Computed values

Sc₃TaCo₄ [P4/mmm] was studied in MACE-MPA-0 (machine-learned potential), where its elastic stiffness c44 equals 52.61 GPa, its VRH Poisson's ratio equals 0.302, its aggregate compressional wave velocity VP equals 5.285 km s⁻¹, its transverse elastic wave velocity in the polycrystal equals 2.814 km s⁻¹ and its Debye temperature derived from elastic moduli equals 379.3 K. CaPdPO₆ [P312] (lattice parameters set to BaPdPO₆ values) was studied in DFT-PBEsol, where its elastic stiffness c44 equals 5.39 GPa and its VRH Poisson's ratio equals 0.293.